Computed values

formula & space group & functional & result \\
\hline
SbPF6 & Pm & r2SCAN+rVV10 & n(Sb 5s) per atom summed over filled states 1.6; band center ε_5s − E_VBM of occupied Sb states -5.03 eV; n(Sb 5p) per atom summed over filled states 1.2; band center ε_5p − E_VBM of occupied Sb states -3.57 eV; n(P 3p) per atom summed over filled states 1.4; band center ε_3p − E_VBM of occupied P states -3.91 eV \\
C12H18N4O & P-1 & r2SCAN+rVV10 shifted to the HSE06 gap & refractive index n (λ → ∞) 1.68; ε_inf 2.83; real part of the complex refractive index at 589 nm 1.71; double refraction at long wavelengths 0.151; Δn at 589 nm 0.165; Abbe value 40 \\
NbPo2 & R3m & r2SCAN+rVV10 & site-resolved magnetic moment (Nb) 0.74 μ_B \\
Y2MnHfO6 & P21/c & DFT-HSE06 & theoretical minimum direct band gap 4.63 eV; theoretical band-gap energy (incl. SOC) 4.62 eV \\
Ba4YFe3O12 & P-1 & r2SCAN+U shifted to the HSE06 gap & refractive index n (λ → ∞) 2.33; ε_inf 5.43; real part of the complex refractive index at 589 nm 2.61; double refraction at long wavelengths 0.260; Δn at 589 nm 0.469; direct absorption edge (α = 1 μm⁻¹) 1.80 eV \\
PbMg(CO3)2 & R-3 & DFT-r2SCAN & d_NN(C–O) 1.28 Å; d_NN(Mg–O) 2.07 Å; d_NN(Pb–O) 2.59 Å \\
Sc7Ag2Te2 & Imm2 & DFT-r2SCAN & n(Sc 3d) per atom summed over filled states 1.9; occupied Sc 3d band center relative to the Fermi level -1.46 eV; n(Ag 4d) per atom summed over filled states 9.7; occupied Ag 4d band center relative to the Fermi level -5.56 eV; n(Te 5s) per atom summed over filled states 1.7; occupied Te 5s band center relative to the Fermi level -12.71 eV \\
TlGdSeS & R3m & DFT-HSE06 & theoretical bandgap energy 2.03 eV \\